Formula & Symmetry & Case & Method & Calculated E$_{gap}$ [eV] \\
\hline
Mg3HgO4 & Pmmm & - & DFT-HSE06 & 1.35 \\
Ti$_{3}$V$_{3}$C$_{5}$N & P4/mmm & - & DFT-HSE06 & 0.00 \\
VWCN & R-3m & - & DFT-HSE06 & 0.00 \\
1:2 ordered perovskite barium magnesium tantalate & - & - & LAK & 4.14 \\
CaCsSCl & R3m & using the CaTlSCl cell parameters & DFT-HSE06 & 4.07 \\
Mo3C & Immm & - & HISS & 0.00 \\
Pb$_{2}$Cd$_{2}$Se$_{3}$Te & Pm & - & M06-HF & 5.73 \\
GaNbO4 & F-43m & - & DFT-HSE06 & 6.59 \\
WMoPt$_{2}$ & P4/mmm & - & DFT-HSE06 & 0.00 \\
cesium hexafluoroiodate(V) & R-3 & -2% isotropic strain within the (10-10) plane & DFT-HSE06 & 5.27 \\
NaAlSnPbO$_{6}$ & R3 & - & DFT (LDA) & 1.02 \\
MgCd5Te6 & C222 & +3% shear strain between [010] and [001] & DFT-PBEsol & 0.84 \\
Ag$_{2}$SiS$_{3}$ & Imm2 & - & DFT-HSE06 & 1.59 \\
Na$_{2}$SeS & P6$_{3}$mc & - & DFT-HSE06 & 1.83 \\
ScZrCu$_{2}$Ga$_{2}$ & P-6m2 & - & DFT-HSE06 & 0.00 \\
PbCO$_{2}$Cl & C2/m & +2% isotropic strain within the (010) plane & MN15 & 6.17 \\